DFT results

Formula & Space group & Case & Theory & Remark & Result \\
\hline
tetragonal Mn$_5$FeCo$_4$ & P4/mmm & - & optPBE-vdW & - & net magnetization 1.9 Bohr magnetons per atom \\
hexagonal MnAu$_2$Al & P6$_3$/mmc & neutral Au monovacancy, relative to the pure elements, supercell of 32 atoms & DFT-PBEsol & doubtful & energy of formation 1.0 eV \\